According to r2SCAN meta-GGA, CaSnRuO₆ (space group P3̄1c) (T = 300 K) has a frequency below which heat is carried (50%) of 56 cm-1 and a frequency below which heat is carried (90%) of 143 cm-1.
At the r2SCAN meta-GGA level, CuMn₂GeS₄ (space group I4̄2m) (T = 300 K) shows a frequency below which heat is carried (50%) of 46 cm-1 and a frequency below which heat is carried (90%) of 111 cm-1.
At the r²SCAN+SOC level, electrons in Zn3BeSe4 (space group P-43m) shows a Seebeck coefficient at 900 K (doping 1e+18 per cm³) of -408 μV/K, a Seebeck coefficient at 900 K (doping 1e+19 per cm³) of -219 μV/K and a Seebeck coefficient at 900 K (doping 1e+20 per cm³) of -80 μV/K.
At the r²SCAN+SOC level, electrons in CaBiO(CO3)F (space group Pcca) shows a Seebeck coefficient at 600 K (doping 1e+18 per cm³) of -570 μV/K, a Seebeck coefficient at 600 K (doping 1e+19 per cm³) of -372 μV/K, a Seebeck coefficient at 600 K (doping 1e+20 per cm³) of -184 μV/K and a Seebeck coefficient at 600 K (doping 1e+21 per cm³) of -51 μV/K.